Calculated properties

FeIr5 (Cm), (010) surface, 8.1 Å film / HSE06 hybrid DFT (remark: doubtful: it includes the strain energy of another functional's geometry) / surface energy 2.99 J/m2
InAl4PAs4 (Cm), (010) surface, 6.1 Å film / DFT-LDA (remark: doubtful: it includes the strain energy of another functional's geometry) / surface energy 0.93 J/m2
Th-Zn compound ThZn4 (I4/mmm, #139), (100) face, 8.4 Å film / optPBE-vdW (remark: doubtful: it includes the strain energy of another functional's geometry) / surface energy 1.32 J/m2
HgZn2S2Se (P3m1, #156), (11-20) face, 7.9 Å film / SCAN+rVV10 (remark: doubtful: it includes the strain energy of another functional's geometry) / surface energy 0.43 J/m2
Mg3S2Se (Immm, #71), (100) face, 3.7 Å film / r2SCAN meta-GGA / surface energy 0.68 J/m2
gold aluminum sulfide (AuAlS2) (C2/c, #15), (001) face, 11.7 Å film / PET-MAD-S 1.6 (machine-learned potential) / surface energy 0.36 J/m2
barium tungsten iron phosphide (BaWFeP2) (I-4m2, #119), (100) face, 3.8 Å film / GGA-PBEsol / surface energy 1.46 J/m2
magnesium cadmium zinc sulfide (Mg2CdZn2S5) (I-4m2, #119), (100) face, 5.9 Å film / r2SCAN+D3(BJ)-ATM / surface energy 0.72 J/m2
SrGa6 (P4/nbm), (101) surface, 7.2 Å film / r2SCAN meta-GGA (remark: doubtful: the cells may differ in a second way, such as a distortion that only some of them made, so their differences needn't come from the stated change) / surface energy 0.89 J/m2
titanium germanide (Ti2Ge) (P4/nmm, #129), (101) face, 9.7 Å film / HSE06 hybrid DFT (remark: doubtful: it includes the strain energy of another functional's geometry) / surface energy 2.39 J/m2
Ta4Mo5 (I4/mmm), (110) surface, 20.3 Å film / EAM (force field) / surface energy 2.20 J/m2
MgAuZn2 (I-4m2), (100) surface, 6.1 Å film / HSE06 hybrid DFT (remark: doubtful: it includes the strain energy of another functional's geometry) / surface energy 0.94 J/m2
Ga2GeSe (I-42d, #122), (110) face, 8.1 Å film / r2SCAN meta-GGA / surface energy 0.63 J/m2
BaAuGe (P-6m2), (11-20) surface, 11.1 Å film / HSE06 hybrid DFT (remark: doubtful: it includes the strain energy of another functional's geometry) / surface energy 0.70 J/m2
Hf-Co-Au compound Hf2CoAu (P2_1/m, #11), (001) face, 12.2 Å film / HSE06 hybrid DFT (remark: doubtful: it includes the strain energy of another functional's geometry) / surface energy 1.69 J/m2
yttrium fluoride (YF3) (P-3c1, #165), (0001) face, 10.4 Å film / AM05 (remark: doubtful: it includes the strain energy of another functional's geometry) / surface energy 0.50 J/m2
Mg4La2PtCu (Amm2), (010) surface, 8.7 Å film / HSE06 hybrid DFT (remark: doubtful: it includes the strain energy of another functional's geometry) / surface energy 0.98 J/m2
CsMoTeO6 (P312, #149), (11-20) face, 5.4 Å film / HSE06 hybrid DFT (remark: doubtful: it includes the strain energy of another functional's geometry) / surface energy 0.20 J/m2
ZrSnO4 (C2/c), (010) surface, 10.6 Å film / rigid-ion Morse (force field) / surface energy 1.04 J/m2
Fe-Co-Pt compound FeCoPt (Imm2, #44), (100) face, 3.9 Å film / SevenNet-0 (machine-learned potential) / surface energy 2.24 J/m2
Ru-Co-Al compound RuCo2Al (Fm-3m, #225), (110) face, 8.2 Å film / HSE06 hybrid DFT (remark: doubtful: it includes the strain energy of another functional's geometry) / surface energy 2.34 J/m2
strontium rhenium oxide (SrReO3) (C2/m, #12), (001) face, 12.5 Å film / MACE-MPA-0 (machine-learned potential) / surface energy 1.04 J/m2
titanium tantalum niobium nitride (TiTaNb2N4) (P4mm, #99), (110) face, 6.5 Å film / PET-OMat-S (machine-learned potential) / surface energy 1.02 J/m2
Pb5S2Se3 (Immm, #71), (010) face, 12.1 Å film / DFT-LDA (remark: doubtful: it includes the strain energy of another functional's geometry) / surface energy 0.36 J/m2